[DFT-r2SCAN] amorphous InGaZnO₄ quenched at 3 K/ps, Ga atom (bonded to 4 O at 1.82 to 1.91 Å), defect-free, quenched sample 1 (remark: such values missed their lab check; a learned potential made the glass): C_Q (e²qQ/h) of ⁷¹Ga = 22.6 MHz, η (EFG) = 0.60